{"compound": "diamond cubic Si", "space_group": "Fd-3m", "system": "Zn on Si's site next to Zn on Si's site, charge 0, spin 1, about D3d symmetry, nucleus: Si with 4 Si at 2.35 to 2.36 Å, 5.87 Å from the atom with the most spin, mean of 12 alike", "method": "HSE06 hybrid DFT", "remark": "the ground state is unsure; probably depends on the cell's size; the isotropic part lacks core polarization", "²⁹Si principal hyperfine coupling constant (smallest in magnitude) [MHz]": 0.40, "middle principal silicon-29 HFC value by magnitude [MHz]": 0.49, "²⁹Si A-tensor eigenvalue of greatest magnitude [MHz]": -1.19}